Calculated properties

| crystal | symmetry | functional | result |
|---|---|---|---|
| MnZnS2 | P4/mmm | PET-OMat-S (machine-learned potential) | highest zone-center phonon frequency of the computed cell 260.4 cm-1; mixing enthalpy with respect to Fm-3m MnS and Fm-3m ZnS -3.339 meV per atom |
| NaLiTaVO6 | R3 | LDA | highest zone-center phonon frequency of the computed cell 922.4 cm-1; mixing enthalpy with respect to R3 Li2TaVO6 and R3 Na2TaVO6 16.19 meV per atom; mh* (harmonic average over directions) 2.777 m0 |